Computed values

Compound	Symmetry	System	Method	Remark	Lowest principal elastic dipole moment at charge 0 (positive sign: defect expands the lattice) [eV]	P$_{2}$ (q = 0), elastic dipole tensor eigenvalue with P$_{1}$ ≤ P$_{2}$ ≤ P$_{3}$ (positive for expansion) [eV]	Elastic dipole tensor, max. principal value (q = 0, > 0 for expansion) [eV]
alpha-aluminum(III) oxide	R$\bar{3}$c	calcium-for-aluminum substitution next to a magnesium-for-aluminum substitution, most stable geometry for each charge state	HSE	not checked against measurements	24.1	27.6	36.4